* Zr$_2$Fe$_3$Ni [P6$_3$/mmc], (10-13) surface: r2SCAN meta-GGA specific surface energy 2.28 J/m^2
* CsAgHfTe2S [P21/m]: r2SCAN+rVV10 cell volume per atom 30.1 Å3/atom